{"compound": "Si/Sn₀.₁₂₅Si₀.₈₇₅ interface, coherently strained to (110)-oriented Ge", "method": "HSE06+SOC", "conduction band step from Si to Sn0.125Si0.875 [eV]": 0.128, "valence band step from Sn0.125Si0.875 to Si [eV]": -0.155, "computed band gap E_g of Si [eV]": 0.845, "computed band gap E_g of Sn0.125Si0.875 [eV]": 0.817}
{"compound": "BaI₂ (001) on a rhombohedral Al₂O₃ (01-12) substrate, fit 2", "method": "r2SCAN+rVV10 with HSE06 band edges", "valence band step from Al₂O₃ to BaI₂ [eV]": 1.96, "conduction band step from Al₂O₃ to BaI₂ [eV]": -2.34}
{"compound": "Mo₂C (010) deposited on Nb₃Au (110)", "method": "r2SCAN+rVV10", "ideal work of separation (W_sep) [J/m^2]": 5.12, "shortest film–substrate distance [Å]": 2.14, "ΔΦ (Mo₂C relative to Nb₃Au) [eV]": 0.168}
{"compound": "WN (10-10) contact on CaCN₂ (01-12)", "method": "r2SCAN+rVV10 with HSE06 band edges", "remark": "this method failed a lab check: a barrier's change between two metals on one substrate", "barrier height Φ_Bn [eV]": 3.21, "barrier height Φ_Bp [eV]": 1.64}
{"compound": "R-3m CuAlO2(01-12) on Fm-3m MgO(100)", "method": "r2SCAN+rVV10 with HSE06 band edges", "valence band step from MgO to CuAlO₂ [eV]": 2.24, "conduction band step from MgO to CuAlO₂ [eV]": -0.960}
{"compound": "Mo0.75W0.25Te2 on MgAl2Se4", "method": "HSE06 with r2SCAN's spin-orbit shift", "computed band gap E_g of MgAl₂Se₄ [eV]": 2.10, "computed band gap E_g of Mo₀.₇₅W₀.₂₅Te₂ [eV]": 1.33}
{"compound": "PbS (100) deposited on InSe (0001) (P-6m2), fit 2", "method": "r2SCAN+rVV10", "ideal work of separation (W_sep) [J/m^2]": 0.309, "shortest film–substrate distance [Å]": 3.42, "interface dipole (ID) [eV]": -0.116}
{"compound": "ZrIr₃ (110) contact on La₂Zr₂O₇ (110)", "method": "r2SCAN+rVV10 with HSE06 band edges", "remark": "this method failed a lab check: a barrier's change between two metals on one substrate", "barrier height Φ_Bn [eV]": 1.99, "barrier height Φ_Bp [eV]": 3.56}
{"compound": "triclinic ordered Hf₀.₇₅Ti₀.₂₅O₂", "space_group": "P-1", "method": "HSE", "computed bandgap [eV]": 4.59}
{"compound": "AgCu₂PS₄ (010) on a tetragonal PbTiO₃ (100) substrate", "method": "r2SCAN+rVV10 with HSE06 band edges", "valence band step from PbTiO₃ to AgCu₂PS₄ [eV]": 0.586, "conduction band step from PbTiO₃ to AgCu₂PS₄ [eV]": 0.222}
{"compound": "CsBr (110) on a BaCeO₃ (001) substrate", "method": "r2SCAN+rVV10 with HSE06 band edges", "valence band step from BaCeO₃ to CsBr [eV]": -0.800, "conduction band step from BaCeO₃ to CsBr [eV]": 0.867}
{"compound": "Ta₂Ni (110) contact on Na₃P (0001), fit 2", "method": "r2SCAN+rVV10 with HSE06 band edges", "remark": "this method failed a lab check: a barrier's change between two metals on one substrate", "barrier height Φ_Bn [eV]": -0.386, "barrier height Φ_Bp [eV]": 1.54}